Simulation summary

Within r2SCAN, tetragonal ZrAg8 (I4/mmm) is found to have a compression modulus of 104 GPa.
tetragonal AlInTi2 (P4/mmm) was studied in PBEsol, where its compression modulus equals 114 GPa.